First-principles data

crystal; space group; system; measured; theory; remark; result
(001) ordered Ge0.5Si0.5O2 surface; P2/c; 7.0 Å thick layer; -; PBE; -; ionization potential 7.20 eV
FeS; P4/nmm; isolated sheet, thickness of 5 layers; -; PW91; doubtful; density of states within about 0.2 eV of the Fermi energy 0.512 states/eV per atom
(110) B2 GdZn surface; -; 5.1 Å thick layer; -; PBE; doubtful; "density of states within about 0.2 eV of the Fermi energy 1.619 states/eV per atom; spin polarization around the Fermi energy -18.28 %"
AgAl; P-6m2; (11-20) surface, 8.9 Å film; -; LDA; doubtful: it includes the strain energy of another functional's geometry; surface energy γ 1.12 J/m2
BaPbS2; P2_1/c; -; -; PBEsol; doubtful: it includes the strain energy of another functional's geometry; ΔE_f -1.33 eV per atom
rock-salt TiN; Fm-3m; (001) surface, 6.4 Å film; -; PET-OMat-S (machine-learned potential); -; surface energy γ 1.09 J/m2
8H-ZnS; P63mc; Te substituting for S (site 1 of 4), 1 in 24; undoped ZnS (8H, P63mc): band gap = 3.83 eV; PBE0@PBE; -; "theoretical maximum gap around the Fermi energy 3.435 eV; theoretical energy gap between occupied and unoccupied states 3.435 eV"
(10-10) Sc2InN3 surface; P-3m1; 8.4 Å thick layer; -; PBE; -; theoretical VBM–CBM gap 0.33 eV
Ta2HfAlC2; P-6m2; substitutional Sn on the Al site (next to 6 Al and 6 Ta), substituted fraction x = 1/6; -; PBE; -; "lattice parameter a 3.199 Å; c lattice constant 19.22 Å; average distance from the impurity site to the 12 nearest atoms 3.066 Å; volumetric strain based on volume per atom 0.975 %"
(11-20) Hf4Al2CN surface; P-3m1; 8.0 Å thick layer; -; PBEsol; -; "nearest-neighbor distance averaged over all atoms 2.307 Å; vertical distance between the film's topmost and bottommost nuclei 6.395 Å; shortest interatomic contact 2.077 Å"
Al2NP; R3m; -; -; PBE; -; volume per atom 15.4 Å3/atom
In8TeSSe6; Cm; -; -; PBE+D3; -; "theoretical maximum gap around the Fermi energy 0.393 eV; theoretical energy gap between occupied and unoccupied states 0.393 eV"
BiSbTe3; -; Se substituting for Te (next to 2 Bi and 1 Sb) in a sheet, 1 in 12; -; HSE06@PBE; -; "theoretical maximum gap around the Fermi energy 1.177 eV; theoretical energy gap between occupied and unoccupied states 1.177 eV"
(010) Ba2LaTaO6 surface; C2/m; 12.1 Å thick layer; -; PBEsol; -; theoretical minimum vertical band gap 2.523 eV
Mg2Ge3O8; C2/m; -; -; MACE-MPA-0+D3(BJ) (machine-learned potential); -; ΔE_f -2.24 eV per atom
In3GaTe2Se2; P3m1; substitutional Si on the In site (next to 1 Ga and 3 Te), doped with 8.33% silicon; -; PBE+D3(BJ); -; "lattice parameter a 4.092 Å; c lattice constant 16.90 Å; average distance from the impurity site to the 4 nearest atoms 2.571 Å; volumetric strain based on volume per atom -1.095 %"
(0001) hcp Cd surface; P6_3/mmc; 13.2 Å thick layer; Cd (phase not stated): mean surface energy = 0.67 J/m² (573 K); PBE; -; surface energy γ 0.22 J/m2
ZrTaCN; R3m; (0001) biaxial strain, ε_∥ = +4.5%; -; MS2; -; density of states within about 0.4 eV of the Fermi energy 0.330 states/eV per atom
ordered ZnS0.5Se0.5; R3m; substitutional Bi on the Se site, substituted fraction x = 1/7; -; PBE+D3(BJ); doubtful: the moment doesn't fit the electron count, so bands are partly filled on this k-mesh; "net spin magnetization integrated over the cell 0.781 Bohr magnetons; maximum spin magnetic moment on a single atom 0.192 Bohr magnetons"
Co3RuSi8; Pm-3m; -; -; PBEsol; -; "lattice parameter a 5.406 Å; mass per unit volume 5.283 g/cc; nearest-neighbor distance averaged over all atoms 2.326 Å; average distance between Ru and its 8 nearest neighbours 2.413 Å"
FeSb2; -; (010)-cut slab, around 13 Å in thickness; -; PBE; -; "lattice parameter a 3.313 Å; cell parameter along the b axis 5.752 Å; nearest-neighbor distance averaged over all atoms 2.564 Å; thickness excluding van der Waals radii 11.83 Å"
MgSiN2; -; (110)-cut slab, ~10 Å thick, indexed on the ordered crystal's axes; -; r²SCAN; -; electron affinity (EA) 2.40 eV
HfSeTe; P3m1; isolated sheet, thickness of 2 layers; -; PBE+D3(BJ); -; cleaving energy 0.48 J/m2
(110) B2 CoAl surface; Pm-3m; 9.9 Å thick layer; -; PBEsol; doubtful: it includes the strain energy of another functional's geometry; surface energy γ 2.39 J/m2